WC gives Rh6PbGe (P-6m2, #187) (+2.4% isotropic strain within the (0001) plane) a mean density of states in a window of roughly ±0.2 eV centred on E_F of 0.918 states/eV per atom.